Computed values

* CoAg2Cu [#25]: v2-sregTM DOS near EF (about ±0.4 eV) 0.540 states/eV per atom, DOS spin polarization near EF -44.02 %, largest atomic spin magnetic moment 1.901 Bohr magnetons
* Cs6Na3Ir3O2Cl16 [#1], pair in the close arrangement: optPBE-vdW total magnetization of the cell 2.001 Bohr magnetons, largest atomic spin magnetic moment 0.889 Bohr magnetons
* CaPt2GaSn(100) [#129], 8.5 Å slab: PET-MAD-S 1.6 (machine-learned potential) surface formation energy 0.9 J/m2
* WRhPt [I4mm], (100) surface, 6.9 Å film: DFT-LDA (remark: doubtful: it includes the strain energy of another functional's geometry) surface formation energy 3.5 J/m2
* cubic BaFeO3, K-on-Ba substitution, 1 out of 8: DFT (PBEsol) (remark: doubtful) ΔE_sub 4.0 eV
* NaLaSn2O6 [#123]: MACE-MPA-0 (machine-learned potential) volume 14 Å^3/atom
* Sr2CaP2O8 [#166]: DFT (PBEsol) volume 12 Å^3/atom
* Cs2NaTiCl6(110) [#225], 7.3 Å slab: DFT (PBEsol) ionisation energy 3.8 eV
* Cd3S2Se(010) [#9], 10.9 Å slab: r2SCAN meta-GGA ionisation energy 6.1 eV
* Fe2Sb2SeS [#2]: MACE-MPA-0 (machine-learned potential) bulk modulus 115 GPa
* Mg3In2Ga [#65]: SevenNet-l3i5 (machine-learned potential) bulk modulus 41 GPa
* MnPt2Se6, neutral Pt monovacancy in a sheet, calculated in a cell of 27 atoms: r2SCAN meta-GGA total magnetization of the cell 9 Bohr magnetons, largest atomic spin magnetic moment 3.390 Bohr magnetons
* La3Ag2Al7 [R-3m], neutral Al-on-Ag antisite, 48-atom cell, from the pure elements: HSE06 hybrid DFT (remark: doubtful: it includes the strain energy of another functional's geometry) formation energy 0.2 eV
* Ag3Te2 [#113]: r2SCAN meta-GGA DOS near EF (about ±0.2 eV) 0.778 states/eV per atom
* NbMo2Se2Te4 [#156], Sb-on-Te substitution (site 3 of 4), 1 out of 16: r²SCAN+rVV10 unit-cell edge length a 3.506 Å, lattice parameter c 21.17 Å, mean distance between the dopant and its 3 nearest neighbours 2.766 Å, volume change per atom -0.528 %
* Hf2WSi2(100) [#127], 13.2 Å slab: r²SCAN+rVV10+SOC work function φ 4.2 eV